When cubic CaCs$_{2}$F$_{6}$Na [Fm$\bar{3}$m, cubic] (under 6 GPa) is calculated with optB88-vdW, the volume is 16 Å³ per atom.
When tetragonal AuBaMg [P4/nmm, tetragonal] is calculated with WC (remark: doubtful: it relaxed to a cell whose proportions differ from the given one's by over 8%), the volume is 28 Å³ per atom.
When monoclinic H$_{3}$Nb$_{2}$S$_{6}$Ta [Cm, monoclinic] is calculated with SCAN+rVV10, the volume is 15 Å³ per atom.
When rhombohedral Ge$_{3}$Sn [R$\bar{3}$m, rhombohedral] is calculated with HSEsol, the volume is 25 Å³ per atom.